Calculated properties

Crystal  Space group  System  Method  High-frequency dielectric constant with the band gap corrected to the HSE06 value  Static permittivity εs (HSE06-corrected band gap)
aluminium antimonide (AlSb)  -  carriers: electrons  PBEsol, with the gap widened to HSE06's  10.6  11.9
wurtzite beryllium telluride  -  carriers: electrons  PBEsol, with the gap widened to HSE06's  6.8  7.9
InAlSb2  I-42d  carriers: electrons  PBEsol, with the gap widened to HSE06's  11.6  13.3
Zn2GeSiN4  I-4  carriers: electrons  PBEsol, with the gap widened to HSE06's  4.9  9.5
ordered Ga0.5Al0.5N  Pmc21  carriers: holes  PBEsol, with the gap widened to HSE06's  4.6  8.8
MgAl2Si4C6  P-3m1  carriers: holes  PBEsol, with the gap widened to HSE06's  6.7  14.2
InAl2Sb3  Imm2  carriers: electrons  PBEsol, with the gap widened to HSE06's  11.1  12.6
MgB4  Pnma  -  PBEsol, with the gap widened to HSE06's  10.8  21.6